First-principles data

compound, symmetry, functional, mass per unit volume [g/cc], energy relative to competing phases [meV atom⁻¹], cohesive energy [eV atom⁻¹], electronic DOS g(EF) [per eV per atom]
tetragonal Mn2NiGa, I-4m2, r²SCAN, 7.72, 20, 3.75, 0.64
Rb2OsO4, I4/mmm, r2SCAN+rVV10, 6.64, 25, 4.60, 0.35